Computed values

monoclinic Sn2Cu3Ag3 in Pm (uniaxial strain ∥ [001]: +1.6%, transverse dimensions constant) was studied in PBEsol, where its density of states within about 0.4 eV of the Fermi level equals 0.264 states/eV per atom, its energy relative to the unstrained cell equals 1.635 meV/atom and its uniaxial stress, positive in tension equals 2.181 GPa.
orthorhombic Pd2Si in Pnnm (P = 15 GPa) was studied in r2SCAN, where its density of states within about 0.4 eV of the Fermi level equals 0.299 states/eV per atom.
orthorhombic Ni2Si (+1% axial strain in the [100] direction) was studied in PBEsol, where its density of states within about 0.4 eV of the Fermi level equals 0.411 states/eV per atom, its energy relative to the unstrained cell equals 0.648 meV/atom and its uniaxial stress, positive in tension equals 1.583 GPa.
MnNiP in Pnma was studied in LDA, where its density of states within about 0.4 eV of the Fermi level equals 0.695 states/eV per atom, its spin polarisation near the Fermi level equals -41.42 % and its largest spin moment on one atom equals 1.719 μB.